Computed values

## KV3O5 [P1]
r2SCAN+U results
magnetic moment: 0.00 μB/atom

## GaPO<sub>4</sub> [#74]
GGA-PBE results
magnetic moment: 0.00 μB/atom